{"formula": "Cs2SeBr3I3", "sg": "R3m, #160", "xc": "SevenNet-l3i5 (machine-learned potential)", "lowest optical phonon frequency at Γ (imaginary shown as negative) [cm-1]": 14.68}